Crystal, Symmetry, System, Theory, Remark, Result
Lu2In2GaN5, R-3m, -, r2SCAN, without LO-TO splitting, highest Γ-point phonon frequency 605 1/cm
Ir4PtAl5, P4/mmm, -, r2SCAN, -, DOS near E_F (about ±0.2 eV) 0.178 states/eV per atom
Zr3SSe5, P31m, -, HSE06+D3, -, unit cell dimension a 6.499 Å; c-axis length 6.278 Å; density 5.066 g/cm³; average distance from each atom to its closest neighbor 2.624 Å; Zr–neighbour distance averaged over the 6 closest atoms 2.661 Å
CuBiTe, Pmn2_1, -, PBEsol, -, volume per atom 24.5 Å³ per atom
Cs2PbCl2At2, I4/mmm, uniaxially strained by +2% along [110], LDA, -, theoretical energy band gap 1.80 eV
AgCdIrH6, F-43m, -, revTPSS, -, m_e* 0.58 m0
Al6N2PAs3, P3m1, same cell size and shape as Ga6N2PAs3, r2SCAN, -, average distance from each atom to its closest neighbor 2.183 Å; average first-shell bond length around the Al site 2.290 Å
ordered Ga0.5Al0.5BSb2, Cm, -, PET-MAD-S 1.6 (machine-learned potential), -, B_0 71 GPa